GGA-PBEsol gives HfSnO4 (Cmmm) a G of 96 GPa and a modulus of elasticity of 248 GPa.
r2SCAN+rVV10 gives Li2C2 (Immm) a G of 31 GPa and a modulus of elasticity of 75 GPa.
r²SCAN predicts that HgMgS2 (P-4m2) has a G of 17 GPa and a modulus of elasticity of 47 GPa.
r2SCAN+rVV10 predicts that SrLi2SiTe4 (P3_121) has a G of 13 GPa and a modulus of elasticity of 34 GPa.
r2SCAN+U predicts that WFe4O9 (P-1) has a G of 90 GPa and a modulus of elasticity of 232 GPa.
r²SCAN predicts that AlRb5O4 (Pnma) has a G of 14 GPa and a modulus of elasticity of 37 GPa.
r2SCAN+rVV10 gives CuCl2 (Pnnm) a G of 14 GPa and a modulus of elasticity of 36 GPa.
r²SCAN gives GaIn2AgCs2Te6 (C2/c) a G of 9 GPa and a modulus of elasticity of 23 GPa.
r²SCAN predicts that Ti8NiSr18O36 (C2/m) has a G of 81 GPa and a modulus of elasticity of 204 GPa.
r²SCAN predicts that AlCuTe2 (P-4m2) has a G of 27 GPa and a modulus of elasticity of 70 GPa.
r²SCAN predicts that Al7Re4Ge (P4mm) has a G of 72 GPa and a modulus of elasticity of 191 GPa.
r2SCAN+U gives CuKO2 (Immm) a G of 19 GPa and a modulus of elasticity of 49 GPa.